Computed values

1. Ti5Si3 (P63/mcm): BEEF-vdW heat of formation -0.76 eV per atom; vs experiment: formation enthalpy -579.8 kJ/mol (298 K)
2. copper metaborate (CuB2O4) (No. 122): r2SCANh heat of formation -2.15 eV per atom